MgO5V2 [Cmcm, No. 63] by r²SCAN (remark: doubtful) → hole mass (harmonic mean over directions) 5.503 m_e
As2Se3 [P-3m1, No. 164], ultrathin sheet, 2 layers by MS1 → hole mass (harmonic mean over directions) 0.606 m_e
AsCa2NZn [P21/m, No. 11] by GGA-PBEsol → hole mass (harmonic mean over directions) 0.201 m_e, shear modulus (Hill average) 40.68 GPa, Young's modulus (Hill average) 101.2 GPa, Poisson's ratio (Hill average) 0.244, longitudinal speed of sound in a polycrystal 5.426 km/s
Hf2S3Se3Zr [P31m, No. 157], ultrathin sheet, 3 layers by mTASK → hole mass (harmonic mean over directions) 0.260 m_e
Ga3InSSe2Te [Pm, No. 6] by rev-vdW-DF2 → hole mass (harmonic mean over directions) 0.172 m_e, shear modulus (Hill average) 14.26 GPa, Young's modulus (Hill average) 36.07 GPa, highest zone-centre vibration of the computed cell 300.3 cm⁻¹, energy of mixing from In4TeSe2S and Ga4TeSe2S in the Pm structure 25.31 meV/atom, Poisson's ratio (Hill average) 0.265
ClSbTe [P3m1, No. 156], ultrathin sheet, 1 layer by TASK → hole mass (harmonic mean over directions) 1.067 m_e
MgTlO6I [P312] by optPBE-vdW (remark: doubtful) → hole mass (harmonic mean over directions) 3.797 m_e
Pb2S2SeSn [P-3m1, No. 164] by r²SCAN+rVV10 (remark: doubtful: the gap is so narrow that the bands may be inverted) → hole mass (harmonic mean over directions) 0.087 m_e